First-principles data

Within PBE, Ti3CN2 (P-3m1) is found to have a bulk modulus K of 267 GPa.
Ca3SnTe4 (Pm-3m) was studied in PBEsol, where its bulk modulus K equals 41 GPa.
Within PET-OMat-S (machine-learned potential), MoGeSi (I4mm) is found to have a bulk modulus K of 175 GPa.
Within PBEsol, CsRbSnI6 (F-43m) is found to have a bulk modulus K of 12 GPa.